Calculated properties

KBPO$_4$F [Cc] was studied in r2SCAN + SOC, where its valence-band spin splitting Δ$_v$ equals 2 meV and its conduction-electron spin splitting equals 0.00 meV. Within r2SCAN + SOC, C$_{18}$H$_{14}$N$_4$S$_3$ [C2/c] is found to have a valence-band spin splitting Δ$_v$ of 0.00 meV, a linear-in-k valence-band spin-splitting parameter of 0.00 eV Å, a conduction-electron spin splitting of 0.00 meV and a spin-splitting strength α in the conduction band of 0.00 eV Å. Within r2SCAN + SOC, Ba$_3$PbF$_8$ [I4/mmm] is found to have a valence-band spin splitting Δ$_v$ of 0.00 meV, a linear-in-k valence-band spin-splitting parameter of 0.00 eV Å, a conduction-electron spin splitting of 0.00 meV and a spin-splitting strength α in the conduction band of 0.00 eV Å. Within r2SCAN + SOC, Ag$_3$SnF$_7$ [Cm] is found to have a valence-band spin splitting Δ$_v$ of 61 meV and a conduction-electron spin splitting of 0.00 meV. LiBa2B5O10 [P21/m] was studied in r2SCAN + SOC, where its valence-band spin splitting Δ$_v$ equals 0.00 meV, its linear-in-k valence-band spin-splitting parameter equals 0.00 eV Å, its conduction-electron spin splitting equals 0.00 meV and its spin-splitting strength α in the conduction band equals 0.00 eV Å. Within r2SCAN + SOC, LaTiVO$_6$ [P3] is found to have a valence-band spin splitting Δ$_v$ of 0.00 meV, a linear-in-k valence-band spin-splitting parameter of 0.07 eV Å, a conduction-electron spin splitting of 4 meV and a spin-splitting strength α in the conduction band of 0.06 eV Å. Within r2SCAN + SOC, C$_{20}$H$_{12}$Cl$_4$N$_2$ [P2$_1$/c] is found to have a valence-band spin splitting Δ$_v$ of 0.00 meV, a linear-in-k valence-band spin-splitting parameter of 0.00 eV Å, a conduction-electron spin splitting of 0.00 meV and a spin-splitting strength α in the conduction band of 0.00 eV Å. Within r2SCAN + SOC, FrAlO$_2$ [Fd$\bar{3}$m] is found to have a valence-band spin splitting Δ$_v$ of 0.00 meV, a linear-in-k valence-band spin-splitting parameter of 0.00 eV Å, a conduction-electron spin splitting of 0.00 meV and a spin-splitting strength α in the conduction band of 0.00 eV Å.